Calculated properties

tetragonal hafnium dihydride, at the r2SCAN equilibrium geometry
functional: PBEsol + Boltzmann transport with a constant mean free path
remark: the same calculation in r2SCAN missed its lab check
295 K ordinary Hall coeff. (low field, B along a, − for electrons, + for holes): -1.77 ×10⁻¹⁰ m³/C
ordinary Hall resistivity per unit field ρH/B at 295 K for weak B along c (negative for electron-like conduction): -8.06 ×10⁻¹⁰ m³/C
orientationally averaged weak-field ordinary Hall coefficient at 295 K: -3.87 ×10⁻¹⁰ m³/C

amorphous In-Ga-Zn oxide (In:Ga:Zn = 4:2:3), O atom (bonded to 4 In; 3.84 Å from the defect) at interstitial H (charge -1; as a hydroxyl; nearest metals Zn at 2.4 Å, In at 2.6 Å, In at 2.6 Å, In at 3.0 Å and In at 3.0 Å)
functional: HSE06 on r2SCAN geometries
remark: such values missed their lab check; a learned potential made the glass; it may ionize in a larger cell; metals trap two of the electrons, and in HSE06 such forms are almost never as stable as charge +1; includes a lasting rearrangement of the glass
C_Q (e²qQ/h) of ¹⁷O: 2.66 MHz